Computed values

Compound & System & Method & Shortest Si-Al distance from the solute [Å] & Voronoi volume of the Si solute [Å³] \\
\hline
Si at the Σ19(331)[1-10] STGB in fcc Al & most favorable segregation site, 1 solute per 0.87 nm² & DFT-r2SCAN & 2.54 & 16.1 \\